Computed values

formula  case  functional  remark  total electron-impact ionization cross section at 12 eV [Å²]  total electron-impact ionization cross section at 15 eV [Å²]  total electron-impact ionization cross section at 20 eV [Å²]  total electron-impact ionization cross section at 30 eV [Å²]  total electron-impact ionization cross section at 50 eV [Å²]  total electron-impact ionization cross section at 70 eV [Å²]
gaseous SnCl(OH)  name: chloro(hydroxo)tin  binary-encounter-Bethe (BEB) theory on G0W0 levels//ωB97X-D3(BJ)  not checked against measurements  0.363  1.79  4.08  6.99  9.17  9.50
gaseous c-C6H12  name: cyclohexane  binary-encounter-Bethe (BEB) theory on G0W0 levels//ωB97X-D3(BJ)  not checked against measurements  0.262  2.00  5.87  11.6  16.2  17.1
gaseous HfCl3(OCH2CF3)  name: trichloro(2,2,2-trifluoroethoxo)hafnium  binary-encounter-Bethe (BEB) theory on G0W0 levels//ωB97X-D3(BJ)  not checked against measurements  0.0181  2.01  6.54  13.6  20.0  21.9
gaseous BH3(AsH3)  name: (arsine)trihydridoboron  binary-encounter-Bethe (BEB) theory on G0W0 levels//ωB97X-D3(BJ)  not checked against measurements  0.232  1.44  3.77  6.73  8.59  8.67